DFT results

Compound; Case; Theory; Manganese–carbon distance for the bond that the reaction cleaves [Å]; MBO of the Mn–C bond that breaks in the reaction; Hydrogen–chlorine distance for the bond that the reaction cleaves [Å]; MBO of the H–Cl bond that breaks in the reaction; Mn–Cl distance (bond formed in the reaction) [Å]; Manganese-chlorine bond order from Mayer analysis for the bond that the reaction forms
the product complex of the gas-phase protolysis MnCp2 + HCl → MnCpCl + CpH; sextet; ωB97X-D3(BJ); 2.69; 0.36; 4.35; 0.00; 2.25; 0.88